Within revPBE, CaSeTe$_3$Y$_2$ (No. 6) (remark: doubtful: it includes the strain energy of another functional's geometry) is found to have an energy of mixing ΔE$_{mix}$ (reference states: CaY$_2$Te$_4$ and CaY$_2$Se$_4$, both in space group P2/m) of 9.843 meV/atom.

CaSe$_2$Te$_2$Y$_2$ (No. 10) was studied in PW91 (remark: doubtful: it includes the strain energy of another functional's geometry), where its energy of mixing ΔE$_{mix}$ (reference states: CaY$_2$Te$_4$ and CaY$_2$Se$_4$, both in space group P2/m) equals 5.223 meV/atom.

CaSe$_3$TeY$_2$ (No. 6) was studied in revPBE (remark: doubtful: it includes the strain energy of another functional's geometry), where its energy of mixing ΔE$_{mix}$ (reference states: CaY$_2$Te$_4$ and CaY$_2$Se$_4$, both in space group P2/m) equals 6.689 meV/atom.